Simulation summary

Crystal & Symmetry & System & Functional & Volume [Å³/atom] \\
\hline
Si$_{5}$Ge$_{2}$Sn$_{3}$ & R3m, rhombohedral & pressurized to 3 GPa & DFT (PBEsol) & 23.4 \\